First-principles data

crystal & case & theory & remark & result \\
\hline
α-cristobalite SiO2(101) with 4.9 single silanols per nm² & etch step (*CH2)Si(CH3)3 + HCl(g) → *CH3 + SiCl(CH3)3(g) (HCl breaking the last Si-C back bond), 1.63 nm² cell & transition-state theory on RPBE//r2SCAN+rVV10 & r2SCAN+rVV10 missed its lab check on barriers & log10 of the rate of crossing the barrier in s⁻¹ (from the gas at 1 Torr, per free site, 25 °C) -18.8; log10 of the rate of crossing the barrier in s⁻¹ (from the gas at 1 Torr, per free site, 250 °C) -9.9; log10 of the rate of crossing the barrier in s⁻¹ (from the gas at 1 Torr, per free site, 600 °C) -5.0 \\
monoclinic HfO$_{2}$ & tin–strontium defect pair (Sn$_{\mathrm{Hf}}$–Sr$_{\mathrm{Hf}}$), charge -1, spin 1/2, about C1 symmetry, nucleus: O with 1 Sn at 1.99 Å, 1 Hf at 2.08 Å, 1 O at 2.12 Å and 1 Sr at 2.44 Å, 2.12 Å from the atom with the most spin & r2SCAN on HSE06 geometries & this charge is never the stable one; in a test radical the isotropic part was over 25% off the all-electron value & isotropic ¹⁷O hyperfine coupling a -76.6 MHz; axial ¹⁷O hyperfine coupling b (A∥ = a + 2b) -71.5 MHz \\